With DFT-HSE06, we obtain for BeMg3S4 (Pmn21, orthorhombic) a calculated E_gap of 4.75 eV.

Calculations on TcSc3Ba4O12 (P4/mmm, tetragonal) with DFT-r2SCAN yield a calculated E_gap of 0.00 eV.

Calculations on AgCs2AsTe4 (Fddd, orthorhombic) (start: HSE06) with GW (G₀W₀@HSE06) yield a calculated E_gap of 0.82 eV.

Calculations on Li20Al4H7F25 (R3) with DFT-HSE06 yield a calculated E_gap of 6.34 eV.